Computed values

We ran a mean-field microkinetic model on r2SCAN+rVV10//rev-vdW-DF2 (worse than guessing on published processes) on thermal ALD of Mo on Mo(110) using MoCl₅ and N₂H₄ (doses: 10 Pa for 2 s then 100 Pa for 10 s, with 5 s purges) (remark: this model missed its lab check; saturation is unsure, as dense layers rebuild the surface; no growth of Mo, with solid MoCl2 favoured; that may be false, as this functional puts deposition too far uphill) and found that its net Mo gain per ALD cycle at a substrate temperature of 200 °C is 0.00 atoms/nm².